Simulation summary

With PBEsol ΔSCF on r2SCAN geometries, we obtain for a Hf atom (bonded to 5 O at 2.01 to 2.07 Å; bonded to the added O; 2.8 Å into the amorphous HfO2 from the electrode's outer plane) at O on N's site (0.9 Å outside the electrode's outer plane) in a stack of TaN(001)/a-HfO2/TaN(001) (+4.8 O/nm²) (remark: atoms' shifts narrowly missed their lab check; one small model of the interface; the stack has a lower, rebuilt form; a final state screened by an electron from the metal, up to 1 eV under the poorly screened one; the oxide's binding energies are probably too high) a difference of the Hf 4f binding energy from that of gaseous HfF4 (the solid's counted from the Fermi level, and the gas's from the vacuum level) of -8.40 eV.